Calculated properties

Si(100) 2×1 with both atoms of every dimer bearing one Br, and F in place of 3.4 Br per nm², A = 1.18 nm² per surface cell by r²SCAN+rVV10 (remark: this method missed its lab check on level shifts) → valence band edge of the top half of the slab, referenced to the vacuum level -6.26 eV, LUMO level of the upper half of the slab relative to vacuum -5.00 eV